Computed values

According to HSE06 ΔSCF on r²SCAN+rVV10 geometries, a C atom (in a molecule with no bond to the surface; bonded to 2 O and C) of intact adsorbed EtCOOH on a-SiO₂ functionalized with OH at 4.1 groups/nm² (surface coverage 0.69 nm⁻²) (remark: not checked against measurements; one small patch, and a learned potential made the glass; the surface is metastable, as it has a lower form) has a core-level C 1s binding-energy shift (relative to C bonded to 2 O and C in gaseous EtCOOH) of -0.38 eV.